Calculated properties

Task: estimate the PBEsol result for Ba₂SbTaO₆ (R3̄).
Answer: effective mass of electrons 0.46 mₑ

Task: estimate the PBE result for InGaS₃ (R32).
Answer: mh* (harmonic average over directions) 0.644 mₑ

Q: What does PBE+D3(BJ) give for ordered AlP₀.₆As₀.₄ (Cm) (remark: doubtful: it includes the strain energy of another functional's geometry)?
A: The heat of formation is -0.5 eV/atom.

Task: estimate the rev-vdW-DF2 result for PbCdO₂ (P4mm) (lattice fixed to that of PbZnO₂).
Answer: theoretical minimum vertical band gap 1.328 eV